Simulation summary

AlN, layered hexagonal, buckling suppressed by constraint, cation-site dopants B (4.17%) and Lu (4.17%), zero external stress, random alloy modelled by one Al44B2Lu2N48 SQS / r2SCAN+rVV10 / effective coordination number of Al: 4.5 / mean bond length of Al: 1.939 Å / effective coordination number of B: 3.0 / mean bond length of B: 1.594 Å / effective coordination number of Lu: 4.8 / mean bond length of Lu: 2.132 Å
Ni_4 supported on β-Si3N4 (10-10) with 4.5 NH2 per nm² and 4.5 NH per nm², lowest-energy isomer identified, without surface reaction / r2SCAN+rVV10 (remark: this method missed its lab check; an atom lies within the surface) / energy per atom relative to the bulk metal: 2.00 eV / binding energy per atom against free atoms (positive if bound): 2.85 eV
pre-reactive complex for gas-phase ligand exchange between MoH3Cl and SiH4 to form MoH4 and SiH3Cl, triplet spin state / ωB97M-V//ωB97X-D3(BJ) (remark: not checked against measurements) / enthalpy at 298 K relative to the separated reactants: -56.4 kJ/mol
w-aluminum nitride, Be–vacancy complex (Be(Al)–V(N)), lowest-energy configuration for each charge state / r²SCAN (remark: not checked against measurements) / lowest principal value of the elastic dipole (positive if it expands the crystal) (charge 0): -9.1 eV / middle principal value of the elastic dipole (positive if it expands the crystal) (charge 0): -9.0 eV / highest principal value of the elastic dipole (positive if it expands the crystal) (charge 0): -0.7 eV
Zr-site V in amorphous Cu50Zr50, sample mean, one value per site / r²SCAN (remark: not checked against measurements; a learned potential made the glass; only 1 site gave a value) / substitution energy (against bulk V and bulk Zr): 0.51 eV
reaction Cu(P(CH3)3)(Cp)* → Cu(Cp)* + P(CH3)3* on Al-terminated θ-CuAl2(001) precovered with 16.4 H per nm², cell cross-section 1.83 nm^2 / harmonic transition-state theory on r2SCAN+rVV10//rev-vdW-DF2 (remark: the same calculation in rev-vdW-DF2 missed its lab check on clean surfaces' barriers; the surface itself rearranges; the layer rearranges into a higher form than its reference, and a lower one may exist; may include a further rebuilding of the surface; may be too fast, as any rise to the separated fragments isn't counted) / log10 of the forward rate constant in s⁻¹ (200 °C): 7.4 / log10 of the forward rate constant in s⁻¹ (300 °C): 8.3 / log10 of the forward rate constant in s⁻¹ (400 °C): 9.0 / log10 of the reaction probability per collision from the gas (300 °C, if the layer doesn't block it): -1.7
HfSSe/HfSe2 heterobilayer, HfSSe top layer (S-Hf-Se from below) offset by 5/12 of the cell's long diagonal from AbC CbA stacking, site labels read bottom to top with capitals for anions, layers strained to one common lattice, AbC AcB stacking at 1/3 / r2SCAN+rVV10 (remark: not checked against measurements) / energy relative to AbC AcB stacking: 6.96 meV per unit cell / interlayer spacing between the facing atomic planes: 3.193 Å / electrostatic potential step (vacuum above minus below): -34.1 mV
Rh interstitial in a-SnO2, q = +3, cell-to-cell mean / r²SCAN (remark: a learned potential made the glass) / Bader charge of Rh (at the transition state of migration): 1.19 e / net spin moment (at the transition state of migration): 1 μB / distance from Rh to its nearest atom (at the transition state of migration): 1.91 Å / strain energy of the glass (at the transition state of migration): 5.46 eV
hydrolytic cleavage of the indium–oxygen bond of the In2O3 model compound InCl2(H2O)-OIn(OH)2(H2O) by H3O⁺ in aqueous acid, 1 M etchant, +3 explicit H2O, hydrolytic cleavage / LC-ωPBE-D3(BJ)/SMD//B3LYP-D4 (remark: this method missed its lab check; the change with temperature is unreliable; the metal has fewer neighbors than in many solids, so may react far more easily than its film; the metal may hold too few waters; ωB97M-V's barriers on metals are below measured ones; forms with a further bridge, which can be much lower, were left out) / log10 of the Eyring rate per bond in s⁻¹ (80 °C, 1 mol/L of etchant): 7.2 / log10 of the Eyring rate per bond in s⁻¹ (160 °C, 1 mol/L of etchant): 8.1
InAl3As4 (space group P-43m), Au on In's site, an ordered alloy / r2SCAN with HSE06 band edges (remark: spin-orbit coupling matters here, and is left out; less sure for a partly filled d or f shell) / transition level above valence band (-1/-2): 1.21 eV / transition level below conduction band (-1/-2): 0.95 eV
non-crystalline In–Ga–Zn oxide with [In]:[Ga]:[Zn] = 1:2:1, Zn atom (bonded to 4 O; 3.10 Å from the defect) at an O vacancy holding one H (charge +1; as H on metal; the missing O was bonded to 1 In and 2 Ga; nearest metals Ga at 1.7 Å, In at 2.7 Å, Ga at 2.9 Å, Ga at 3.0 Å and Zn at 3.1 Å) / LAK on r2SCAN geometries (remark: such values missed their lab check; a learned potential made the glass) / quadrupole coupling C_Q of ⁶⁷Zn: -28.8 MHz
NbC (space group Fm-3m), Pd migration by the vacancy mechanism, on Nb's site, paired with a vacancy of Nb / RPBE on r2SCAN geometries (remark: not checked against measurements; the ideal crystal is unstable in this method) / solute-vacancy binding energy (positive if they attract): 0.09 eV
monoclinic ZrO2 (space group P21/c), Ir on Zr's site, net spin 4 μB at charge +3 and 3 μB at charge +2 / r²SCAN (remark: the spin is unsure; one charge would lose its carrier to a band) / mass-weighted displacement ΔQ between the charge states (+3/+2): 2.12 amu^½ Å / largest displacement of an atom between the charge states (+3/+2): 0.17 Å
reaction Ru(PhEt)(chd)* → Ru(chd)* + PhEt* on Ru(10-15) precovered with 5.9 CO per nm², 1.69 nm² cell, PhEt: ethylbenzene, chd: 1,3-cyclohexadiene / rev-vdW-DF2 (remark: this method missed its lab check on clean surfaces' barriers; a bond is so stretched that an adsorbate may be little more than its pieces; an adsorbate's ring lies on the surface, and has nearly left its metal) / activation barrier from the adsorbed reactant: 0.08 eV
non-crystalline In–Ga–Zn oxide with [In]:[Ga]:[Zn] = 2:3:1, Ga atom (bonded to 4 O; 2.95 Å from the defect) at an O vacancy holding two H (charge 0; as two H on metals; the missing O was bonded to 2 In and 1 Ga; nearest metals Ga at 1.8 Å, In at 2.1 Å, In at 2.5 Å, Ga at 3.0 Å and Zn at 3.0 Å) / LAK on r2SCAN geometries (remark: such values missed their lab check; a learned potential made the glass; the sign means little, as η is near 1) / quadrupole coupling C_Q of ⁷¹Ga: 6.6 MHz
corundum (aluminum oxide), Os-for-Al substitution (Os(Al)), charge -2, spin 1/2, about C1 symmetry, nucleus: Os with 6 O at 2.08 to 2.39 Å, part of the defect and with the most spin / HSE (remark: this charge is never the stable one) / net spin on the atom (in its Voronoi cell): 0.699 electrons / net s spin on the atom (in its PAW sphere): 0.171 electrons / net p spin on the atom (in its PAW sphere): 0.005 electrons / net d spin on the atom (in its PAW sphere): 0.646 electrons / net f spin on the atom (in its PAW sphere): -0.002 electrons
Rh (rhodium metal) (space group Fm-3m, cubic), strained along the (110) plane normal, no lateral cell relaxation / r²SCAN (remark: run without spin, though a magnetic state lies lower at the highest stress; past the first instability in r2SCAN) / strain energy (at 30% tensile strain): 738.6 meV/atom / strain energy (at 33% tensile strain): 828.5 meV/atom / strain energy (at 36% tensile strain): 919.3 meV/atom / strain energy (at 39% tensile strain): 1010.8 meV/atom / strain energy (at 42% tensile strain): 1103.1 meV/atom / strain energy (at 45% tensile strain): 1195.8 meV/atom
a-HfAl2O5, one Ar atom / r2SCAN on r2SCAN+rVV10 geometries (remark: not checked against measurements; a learned potential made the glass; in some cells the top is approximate, as no saddle converged, or one of the path's saddles is unconfirmed, so the barrier may be too low, or a lower path may be missing) / barrier to permeation (highest point of the easiest path through the glass, relative to the free gas, median over 5 cells): 5.54 eV
wurtzite gallium(III) nitride (space group P6_3mc, hexagonal), Ta at an interstitial site (Ta(i)), M_tot = 0 μ_B at q = +3, M_tot = 1 μ_B at q = +2 / HISS (remark: the same atoms are lower as another defect) / mass-weighted displacement ΔQ between the charge states (+3/+2): 5.31 amu^½ Å / largest displacement of an atom between the charge states (+3/+2): 0.36 Å
one Pd adatom at the triangular-microfaceted B step of the Cu(111) surface / RPBE (remark: the same calculation in r2SCAN+rVV10 missed its lab check on metal adatoms) / adsorption energy at the step's foot, from the free atom (negative if bound): -3.177 eV
TiSi (titanium monosilicide) (space group Pnma, orthorhombic), Ni-for-Ti substitution (Ni(Ti)), chemical-potential range limited by precipitation of the pure elements or by vacancies forming spontaneously, without other compounds as competing phases / optB86b-vdW on r2SCAN geometries (remark: not checked against measurements) / solution energy (Ti-rich, Ni from bulk Ni): 2.26 eV / solution energy (Si-rich, Ni from bulk Ni): 0.71 eV
amorphous SiO2 surface with 4.1 OH groups per nm², band of the O-H stretch of hydrogen-bonded OH bonded to Si (the lower in wavenumber of 2 such; one mode per cell) at the reacting site before the step O-H* + Si(nPr)(OMe)3 → O-Si(OMe)3* + C3H8, supercell cross-section 1.5 nm² / r2SCAN+rVV10 (remark: such values missed their lab check in r2SCAN+rVV10; one small patch, and a learned potential made the glass) / harmonic wavenumber: 3443 cm-1 / harmonic wavenumber with D in place of H: 2510 cm-1
NbB2 (space group P6/mmm), Re migration by the vacancy mechanism, on Nb's site, paired with a vacancy of Nb / r²SCAN (remark: this method missed its lab check; the ideal crystal is unstable in this method) / activation energy of diffusion at a fixed vacancy concentration: 4.88 eV
the reaction RuCp2* → Ru(cyclo[CCHCHCHCH])(Cp)* + H* on Al/Ru-terminated RuAl(110) / harmonic transition-state theory on RPBE//rev-vdW-DF2 (remark: an adsorbate's ring lies on the surface, and has nearly left its metal) / log10 of the backward rate constant in s⁻¹ (300 °C, per site at unit coverages): -0.1